Simulation summary

Calculations on the band of the antisymmetric Mo-O stretch of O bonded to Mo (one mode per cell) at the reacting site after the step Si-H* + MoO2Cl2 → Si-MoO2Cl* + HCl on Si(110), with one H on each top Si atom (1.3 nm² cell) with rev-vdW-DF2 (remark: the product may have lower forms) yield a d_avg of the bonds involved in the stretching mode of 1.698 angstrom.

Calculations on the band of the N-H stretch of hydrogen-bonded NH2 bonded to Hf and Si (one mode per cell) at the reacting site after the step N-H* + Hf(OMe)4 → N-Hf(OMe)3* + MeOH on (0001) surface of β-Si3N4 bearing 6.0 NH2 and 6.0 NH per square nanometer (1.5 nm² per periodic cell) with r2SCAN+rVV10 (remark: the product may have lower forms) yield a d_avg of the bonds involved in the stretching mode of 1.025 angstrom, a Cartesian force constant of the bonded pair projected onto the bond axis of 36.7 eV/Å² and a dHB(H···O) of 1.90 angstrom.